When SrLa5BiS7 (P1) is calculated with DFT (r2SCAN), the cell volume per atom is 25.7 Å^3/atom.
We ran DFT (r2SCAN) on Zr2HgZn2 (No. 127) and found that its cell volume per atom is 18.7 Å^3/atom.